Within DFT (PBE), a (1 0 1)-oriented surface of SrCo₂As₂ (strontium cobalt arsenide) (I4/mmm, No. 139) (7.5 Å film) is found to have a mean density of states in a window of roughly ±0.2 eV centred on EF of 0.539 states/eV per atom and a largest on-site spin moment of 0.005 Bohr magnetons.

Within DFT (PBE), a (110) thin film of intermetallic RuAl (about 12 Å thick, with Zr for the outermost Al) is found to have a mean density of states in a window of roughly ±0.2 eV centred on EF of 0.767 states/eV per atom.

Within DFT (r2SCAN), a (1 1 0)-oriented surface of MoB₄ (molybdenum boride) (Immm, No. 71) (10.1 Å film) is found to have a mean density of states in a window of roughly ±0.2 eV centred on EF of 0.234 states/eV per atom.

an intermetallic RuNi₃(1 0 0) slab (Pmmn, No. 59) (6.2 Å film) was studied in optB88-vdW, where its mean density of states in a window of roughly ±0.2 eV centred on EF equals 1.845 states/eV per atom.

an YNi₂B₂C(1 0 0) slab (I4/mmm, No. 139) (5.3 Å film) was studied in DFT (PBEsol), where its mean density of states in a window of roughly ±0.2 eV centred on EF equals 0.507 states/eV per atom.

an intermetallic NiAgAl₂(112̄0) slab (R3̄m, No. 166) (8.4 Å film) was studied in DFT (PBE), where its mean density of states in a window of roughly ±0.2 eV centred on EF equals 0.520 states/eV per atom.

Within PBEsol+D3(BJ), the (0001) surface of LiZn3 (P63/mmc) (4.3 Å film) is found to have a mean density of states in a window of roughly ±0.2 eV centred on EF of 0.391 states/eV per atom.

Within DFT (r2SCAN), a VGeSn(0 1 0) slab (Fdd2, No. 43) (9.0 Å film) is found to have a mean density of states in a window of roughly ±0.2 eV centred on EF of 0.678 states/eV per atom, a spin polarisation near the Fermi level of 32.01 % and a largest on-site spin moment of 2.307 Bohr magnetons.

Within PBE+rVV10L, a (001) thin film of W (about 8 Å thick) is found to have a mean density of states in a window of roughly ±0.2 eV centred on EF of 0.816 states/eV per atom.

Within DFT (PBEsol), Nb₂C (niobium carbide) (P3̄m1, No. 164) is found to have a mean density of states in a window of roughly ±0.2 eV centred on EF of 0.458 states/eV per atom.

A (001) thin film of intermetallic PdAu₂ (about 12 Å thick, with Li for the outermost Au) was studied in DFT (PBE), where its mean density of states in a window of roughly ±0.2 eV centred on EF equals 0.328 states/eV per atom.

intermetallic NiZnAl₄ (I422, No. 97) was studied in DFT (LDA), where its mean density of states in a window of roughly ±0.2 eV centred on EF equals 0.351 states/eV per atom.

A (001) thin film of TiGeSi (about 9 Å thick (on the ordered crystal's own axes)) was studied in DFT (PBE), where its mean density of states in a window of roughly ±0.2 eV centred on EF equals 0.802 states/eV per atom.

an intermetallic MnVBi₂(112̄0) slab (P3̄m1, No. 164) (6.3 Å film) was studied in DFT (PBE), where its mean density of states in a window of roughly ±0.2 eV centred on EF equals 0.896 states/eV per atom, its spin polarisation near the Fermi level equals 34.44 % and its largest on-site spin moment equals 3.693 Bohr magnetons.

an intermetallic SnBi(0 0 1) slab (Cmce, No. 64) (9.7 Å film) was studied in DFT (PBE), where its mean density of states in a window of roughly ±0.2 eV centred on EF equals 0.539 states/eV per atom.

Within DFT (PBEsol), a (001) thin film of LaTe (lanthanum telluride) (about 10 Å thick) is found to have a mean density of states in a window of roughly ±0.2 eV centred on EF of 0.543 states/eV per atom.

Within BLYP, a (001) film of Pb (about 7 Å thick) is found to have a mean density of states in a window of roughly ±0.2 eV centred on EF of 0.765 states/eV per atom.

A (100) thin film of TiNiSi₂ (titanium nickel silicide) (about 8 Å thick (on the ordered crystal's own axes), with Hf for the outermost Ti) was studied in DFT (r2SCAN), where its mean density of states in a window of roughly ±0.2 eV centred on EF equals 0.340 states/eV per atom.

a Zr₃CN₂(0 1 0) slab (Immm, No. 71) (9.3 Å film) was studied in optB88-vdW, where its mean density of states in a window of roughly ±0.2 eV centred on EF equals 0.241 states/eV per atom.

Within DFT (PBE), the (100) surface of RhPd2 (C2/m) (6.7 Å film) is found to have a mean density of states in a window of roughly ±0.2 eV centred on EF of 2.793 states/eV per atom.

an intermetallic CoPd(1 0 0) slab (Pmmn, No. 59) (5.3 Å film) was studied in DFT (PBEsol), where its mean density of states in a window of roughly ±0.2 eV centred on EF equals 1.038 states/eV per atom, its spin polarisation near the Fermi level equals -70.10 % and its largest on-site spin moment equals 2.044 Bohr magnetons.

Within RPBE, an intermetallic Li₅Mg(101̄0) slab (P6̄2m, No. 189) (13.7 Å film) is found to have a mean density of states in a window of roughly ±0.2 eV centred on EF of 0.533 states/eV per atom.

The (10-11) surface of Ta2NbC3 (P-62m) (7.5 Å film) was studied in DFT (r2SCAN), where its mean density of states in a window of roughly ±0.2 eV centred on EF equals 0.310 states/eV per atom.

Within DFT (PBEsol), a (010) thin film of NiSi (nickel silicide) (about 10 Å thick, with Pd for the outermost Ni) is found to have a mean density of states in a window of roughly ±0.2 eV centred on EF of 0.313 states/eV per atom.

a C40 TaSi₂(0001) slab (13.1 Å film) was studied in DFT (PBEsol), where its mean density of states in a window of roughly ±0.2 eV centred on EF equals 0.638 states/eV per atom.

Within DFT (LDA), the (110) surface of Mn2NiAu (P4/mmm) (6.3 Å film) is found to have a mean density of states in a window of roughly ±0.2 eV centred on EF of 0.680 states/eV per atom and a largest on-site spin moment of 3.812 Bohr magnetons.

rock-salt ZrN (Fm3̄m, No. 225) was studied in DFT (r2SCAN), where its mean density of states in a window of roughly ±0.2 eV centred on EF equals 0.324 states/eV per atom and its average Fermi velocity equals 10.46 10⁵ m/s.

a theta-TaN(112̄0) slab (10.2 Å film) was studied in DFT (PBE), where its mean density of states in a window of roughly ±0.2 eV centred on EF equals 0.421 states/eV per atom.

Within DFT (PBE), a (110) thin film of intermetallic NiPt (about 8 Å thick ({100} on the underlying cubic axes)) is found to have a mean density of states in a window of roughly ±0.2 eV centred on EF of 1.654 states/eV per atom, a spin polarisation near the Fermi level of -53.64 % and a largest on-site spin moment of 0.789 Bohr magnetons.

a Lu(0001) slab (P6₃/mmc, No. 194) (21.9 Å film) was studied in DFT (PBE), where its mean density of states in a window of roughly ±0.2 eV centred on EF equals 2.058 states/eV per atom.

an intermetallic CoNiAl₂(1 0 0) slab (P2₁, No. 4) (13.7 Å film) was studied in DFT (r2SCAN), where its mean density of states in a window of roughly ±0.2 eV centred on EF equals 0.616 states/eV per atom.

an intermetallic RuIr(1 1 0) slab (P4/mmm, No. 123) (9.5 Å film) was studied in DFT (r2SCAN), where its mean density of states in a window of roughly ±0.2 eV centred on EF equals 1.151 states/eV per atom.